r2SCAN run on GaCu (C2/m, no. 12) finished: mean Bader charge on copper atoms = -0.20 e, mean Bader charge on gallium atoms = 0.20 e